Simulation summary

With r²SCAN+rVV10, we obtain for the (100) surface plane of K2Hf3Pd9As3P4 (No. 6) a surface energy γ of 1.0 J/m2.
Calculations on the (010) surface plane of BaCuSi (No. 12) with r²SCAN yield a surface energy γ of 0.7 J/m2.
Calculations on the (001) surface plane of CaGaAlO4 (No. 74) with r²SCAN (remark: may be polar) yield a surface energy γ of 1.7 J/m2.
With r²SCAN, we obtain for the (121) surface plane of VMo2B4 (No. 71) a surface energy γ of 2.5 J/m2.
With r²SCAN+rVV10, we obtain for the (11-1) surface plane of PtTe4 (No. 12) a surface energy γ of 0.4 J/m2.
With r²SCAN, we obtain for the (110) surface plane of PbIn15Se8S16 (No. 6) a surface energy γ of 0.3 J/m2.
Calculations on the (01-12) surface of delafossite CuScO2 (R-3m) with r²SCAN yield a surface energy γ of 0.9 J/m2.
With r²SCAN, we obtain for the (104) surface of ScFe4Co3 (P4/mmm) a surface energy γ of 2.3 J/m2.